WTeO6 [P21/c] / r2SCAN+U / bulk modulus B 84 GPa
Mg$_{2}$ZnTe$_{3}$O$_{12}$ [P$\bar{3}$1m] / DFT-r2SCAN / bulk modulus B 120 GPa